Within LAK on r2SCAN geometries, an O atom (bonded to 4 In at 2.15 to 2.31 Å) (the lower in coupling of 2 such) in amorphous In-Zn mixed oxide with a molar In-to-Zn ratio of 5:1 (defect-free, melt-quenched sample 1) (remark: such values missed their lab check; a learned potential made the glass; the sign means little, as η is near 1) is found to have a quadrupole coupling C_Q of ¹⁷O of 2.28 MHz.
Within LAK on r2SCAN geometries, an O atom (bonded to 3 In and 1 Zn; 3.95 Å from the defect) at interstitial H (charge -1; as H on metal; nearest metals Zn at 1.7 Å, Zn at 1.7 Å, In at 2.5 Å, Ga at 3.0 Å and Zn at 3.2 Å) in non-crystalline In–Ga–Zn oxide with [In]:[Ga]:[Zn] = 2:1:1 (remark: such values missed their lab check; a learned potential made the glass; usually not the lowest form at this charge) is found to have a quadrupole coupling C_Q of ¹⁷O of -1.58 MHz.
An O atom (bonded to 1 In, 1 Ga and 1 Zn at 1.84 to 2.09 Å) (the higher in coupling of 2 such) in low-density non-crystalline InGaZnO4 (mass density 4.75 g/cm³) (defect-free, melt-quenched sample 2) was studied in LAK on r2SCAN geometries (remark: such values missed their lab check; a learned potential made the glass), where its quadrupole coupling C_Q of ¹⁷O equals 3.90 MHz.
An O atom (bonded to 3 In and 1 Ga; to 2 In and 2 Ga without the defect; 3.56 Å from the defect) at interstitial H (charge -1; as H on metal; nearest metals Zn at 1.7 Å, Zn at 1.7 Å, In at 3.0 Å, In at 3.2 Å and Ga at 3.3 Å) in non-crystalline In–Ga–Zn oxide with [In]:[Ga]:[Zn] = 3:1:2 was studied in HSE06 on r2SCAN geometries (remark: such values missed their lab check; a learned potential made the glass; the structure isn't a minimum in HSE06; usually not the lowest form at this charge; includes a lasting rearrangement of the glass), where its quadrupole coupling C_Q of ¹⁷O equals 3.19 MHz.
An O atom (bonded to 4 Zn at 1.95 to 2.14 Å) in non-crystalline In–Ga–Zn oxide with [In]:[Ga]:[Zn] = 1:1:2 (defect-free, melt-quenched sample 2) was studied in HSE06 on r2SCAN geometries (remark: such values missed their lab check; a learned potential made the glass), where its quadrupole coupling C_Q of ¹⁷O equals 3.29 MHz.
An O atom (bonded to 3 Ga; to 1 In and 3 Ga without the defect; 3.00 Å from the defect) at an O vacancy holding one H (charge -1; as H on metal; the missing O was bonded to 3 Ga; nearest metals Ga at 1.8 Å, Ga at 1.9 Å, Ga at 2.2 Å, Ga at 3.3 Å and Ga at 3.9 Å) in amorphous In-Ga mixed oxide with a molar In-to-Ga ratio of 1:5 was studied in LAK on r2SCAN geometries (remark: such values missed their lab check; a learned potential made the glass; metals trap two of the electrons, and in HSE06 such forms are almost never as stable as charge +1), where its quadrupole coupling C_Q of ¹⁷O equals -2.58 MHz.
An O atom (bonded to 4 Zn; to 2 In and 3 Zn without the defect; 3.82 Å from the defect) at an O vacancy holding one H (charge +1; as H on metal; the missing O was bonded to 4 In; nearest metals In at 1.9 Å, In at 2.2 Å, In at 2.5 Å, Zn at 2.9 Å and In at 2.9 Å) in amorphous In-Zn mixed oxide with a molar In-to-Zn ratio of 1:2 was studied in LAK on r2SCAN geometries (remark: such values missed their lab check; a learned potential made the glass), where its quadrupole coupling C_Q of ¹⁷O equals 2.08 MHz.
An O atom (bonded to 2 In and 1 Ga; 3.29 Å from the defect) at an O vacancy holding two H (charge +2; as one H on metal and a hydroxyl; the missing O was bonded to 3 In and 1 Ga; nearest metals Ga at 1.7 Å, In at 2.3 Å, In at 2.6 Å, In at 2.9 Å and In at 3.3 Å) in non-crystalline In–Ga–Zn oxide with [In]:[Ga]:[Zn] = 3:1:1 was studied in r²SCAN (remark: such values missed their lab check; a learned potential made the glass), where its quadrupole coupling C_Q of ¹⁷O equals 5.84 MHz and its field-gradient asymmetry η equals 0.22.
An O atom (bonded to 3 In and 1 Ga at 1.94 to 2.51 Å) in amorphous In-Ga mixed oxide with a molar In-to-Ga ratio of 2:1 (defect-free, melt-quenched sample 1) was studied in r2SCAN with semicore states (remark: such values missed their lab check; a learned potential made the glass), where its quadrupole coupling C_Q of ¹⁷O equals -2.73 MHz.
Within r²SCAN, an O atom (bonded to 1 In and 2 Ga; 2.95 Å from the defect) at an O vacancy holding one H (charge +1; as H on metal; the missing O was bonded to 1 In, 1 Ga and 1 Zn; nearest metals Ga at 2.0 Å, Zn at 2.0 Å, In at 2.2 Å, In at 3.2 Å and In at 3.3 Å) in amorphous In-Ga-Zn oxide (In:Ga:Zn = 4:2:3) (remark: such values missed their lab check; a learned potential made the glass; includes a lasting rearrangement of the glass) is found to have a quadrupole coupling C_Q of ¹⁷O of 4.75 MHz and a field-gradient asymmetry η of 0.59.
Within r2SCAN with semicore states, an O atom (bonded to 3 In at 2.04 to 2.08 Å) in amorphous In-Ga mixed oxide with a molar In-to-Ga ratio of 1:1 (defect-free, melt-quenched sample 2) (remark: such values missed their lab check; a learned potential made the glass) is found to have a quadrupole coupling C_Q of ¹⁷O of 5.95 MHz.
An O atom (bonded to 1 In and 3 Zn at 1.93 to 2.10 Å) in non-crystalline In–Ga–Zn oxide with [In]:[Ga]:[Zn] = 5:1:6 (defect-free, melt-quenched sample 1) was studied in LAK on r2SCAN geometries (remark: such values missed their lab check; a learned potential made the glass), where its quadrupole coupling C_Q of ¹⁷O equals 2.29 MHz.
An O atom (bonded to 4 In; 3.24 Å from the defect) at an O vacancy holding one H (charge -1; as H on metal; the missing O was bonded to 3 In; nearest metals In at 2.0 Å, In at 2.0 Å, In at 2.2 Å, In at 3.3 Å and In at 3.8 Å) in amorphous In-Zn mixed oxide with a molar In-to-Zn ratio of 2:1 was studied in LAK on r2SCAN geometries (remark: such values missed their lab check; a learned potential made the glass; the structure isn't a minimum in HSE06; it may ionize in a larger cell; metals trap two of the electrons, and in HSE06 such forms are almost never as stable as charge +1; includes a lasting rearrangement of the glass), where its quadrupole coupling C_Q of ¹⁷O equals 2.06 MHz.
An O atom (bonded to 1 In, 1 Ga and 2 Zn; 3.93 Å from the defect) at interstitial H (charge -1; as H on metal; nearest metals Zn at 1.6 Å, In at 2.3 Å, In at 2.6 Å, Ga at 3.4 Å and In at 3.6 Å) in amorphous In-Ga-Zn oxide (In:Ga:Zn = 2:2:1) was studied in LAK on r2SCAN geometries (remark: such values missed their lab check; a learned potential made the glass; usually not the lowest form at this charge), where its quadrupole coupling C_Q of ¹⁷O equals -3.49 MHz.
Within r²SCAN, an O atom (bonded to 3 Ga; 2.04 Å from the defect) at interstitial H (charge -1; as a hydroxyl; nearest metals Ga at 2.5 Å, Ga at 2.5 Å, Ga at 2.6 Å, Ga at 2.7 Å and Ga at 2.7 Å) in am-Ga2O3 (remark: such values missed their lab check; a learned potential made the glass; metals trap two of the electrons, and in HSE06 such forms are almost never as stable as charge +1; includes a lasting rearrangement of the glass) is found to have a quadrupole coupling C_Q of ¹⁷O of 5.45 MHz and a field-gradient asymmetry η of 0.39.
Within r²SCAN, an O atom (bonded to 4 In; to 3 In without the defect; 2.76 Å from the defect) at interstitial H (charge +1; as a hydroxyl; nearest metals Zn at 2.2 Å, Zn at 2.3 Å, In at 2.7 Å, In at 2.7 Å and In at 2.8 Å) in non-crystalline In–Ga–Zn oxide with [In]:[Ga]:[Zn] = 4:1:1 (remark: such values missed their lab check; a learned potential made the glass; includes a lasting rearrangement of the glass) is found to have a quadrupole coupling C_Q of ¹⁷O of 3.92 MHz and a field-gradient asymmetry η of 0.33.
Within HSE06 on r2SCAN geometries, an O atom (bonded to 2 In and 1 Ga; to 3 In and 1 Ga without the defect; 2.02 Å from the defect) at interstitial H (charge -1; as a hydroxyl; nearest metals In at 2.5 Å, In at 2.7 Å, In at 2.7 Å, In at 2.7 Å and In at 2.8 Å) in amorphous In-Ga mixed oxide with a molar In-to-Ga ratio of 3:1 (remark: such values missed their lab check; a learned potential made the glass; it may ionize in a larger cell; metals trap two of the electrons, and in HSE06 such forms are almost never as stable as charge +1) is found to have a quadrupole coupling C_Q of ¹⁷O of 4.23 MHz.
An O atom (bonded to 1 In and 2 Ga; 3.83 Å from the defect) at an O vacancy holding one H (charge -1; as H on metal; the missing O was bonded to 2 In and 1 Ga; nearest metals Ga at 1.6 Å, In at 1.9 Å, In at 2.3 Å, In at 3.2 Å and Zn at 3.3 Å) in non-crystalline In–Ga–Zn oxide with [In]:[Ga]:[Zn] = 1:2:1 was studied in LAK on r2SCAN geometries (remark: such values missed their lab check; a learned potential made the glass; metals trap two of the electrons, and in HSE06 such forms are almost never as stable as charge +1), where its quadrupole coupling C_Q of ¹⁷O equals 5.53 MHz.
Within r²SCAN, an O atom (bonded to 1 In and 3 Zn at 1.97 to 2.22 Å) in amorphous In-Zn mixed oxide with a molar In-to-Zn ratio of 1:3 (defect-free, melt-quenched sample 1) (remark: such values missed their lab check; a learned potential made the glass) is found to have a quadrupole coupling C_Q of ¹⁷O of 2.59 MHz and a field-gradient asymmetry η of 0.67.
An O atom (bonded to 1 In and 2 Zn; 2.85 Å from the defect) at interstitial H (charge -1; as H on metal; nearest metals Zn at 1.7 Å, In at 1.8 Å, In at 2.7 Å, Zn at 3.3 Å and In at 3.4 Å) in amorphous In-Ga-Zn oxide (In:Ga:Zn = 1:3:6) was studied in HSE06 on r2SCAN geometries (remark: such values missed their lab check; a learned potential made the glass; usually not the lowest form at this charge), where its quadrupole coupling C_Q of ¹⁷O equals 5.63 MHz.
Within LAK on r2SCAN geometries, an O atom (bonded to 2 In, 1 Ga and 1 Zn at 1.87 to 2.24 Å) in non-crystalline In–Ga–Zn oxide with [In]:[Ga]:[Zn] = 2:1:2 (defect-free, melt-quenched sample 4) (remark: such values missed their lab check; a learned potential made the glass) is found to have a quadrupole coupling C_Q of ¹⁷O of 2.60 MHz.
Within HSE06 on r2SCAN geometries, an O atom (bonded to 4 Zn; 3.81 Å from the defect) at interstitial H (charge +1; as a hydroxyl; nearest metals Zn at 2.4 Å, In at 2.8 Å, Zn at 2.8 Å, Zn at 2.8 Å and In at 2.9 Å) in amorphous In-Zn mixed oxide with a molar In-to-Zn ratio of 1:5 (remark: such values missed their lab check; a learned potential made the glass; includes a lasting rearrangement of the glass) is found to have a quadrupole coupling C_Q of ¹⁷O of -3.15 MHz.
An O atom (bonded to 2 In and 2 Zn; 2.32 Å from the defect) at interstitial H (charge -1; as a hydroxyl; nearest metals Zn at 2.4 Å, Zn at 2.6 Å, In at 2.7 Å, In at 2.7 Å and Zn at 2.8 Å) in non-crystalline In–Ga–Zn oxide with [In]:[Ga]:[Zn] = 2:1:3 was studied in r²SCAN (remark: such values missed their lab check; a learned potential made the glass; it may ionize in a larger cell; metals trap two of the electrons, and in HSE06 such forms are almost never as stable as charge +1; includes a lasting rearrangement of the glass), where its quadrupole coupling C_Q of ¹⁷O equals 2.66 MHz and its field-gradient asymmetry η equals 0.70.